According to DD-PBE0 on HSE06 geometries, the complex formed by Si on the C site and Ti replacing Si in 4H-SiC (4H polytype, charge +3, spin 1/2, on the quasi-cubic site of C and the quasi-cubic site of Si, about Cs symmetry, nucleus: Si with 3 C at 1.78 to 1.88 Å and 1 Ti at 2.25 Å, 2.25 Å from the atom with the most spin) (remark: the ground state is unsure) has an atomic spin population (Voronoi partitioning) of -0.015 electrons.

At the PBEsol on HSE06 geometries level, C on O's site next to F on O's site in HfO2 [Pca21] (charge 0, spin 1/2, on the O site with 3 Hf at a mean 2.10 Å and the O site with 4 Hf at a mean 2.18 Å, about C1 symmetry, nucleus: F with 3 Hf at 2.19 to 2.29 Å and 1 O at 2.44 Å, part of the defect, 2.79 Å from the atom with the most spin) (remark: this charge is never the stable one; the electron may be partly the host's own) shows an atomic spin population (Voronoi partitioning) of 0.001 electrons.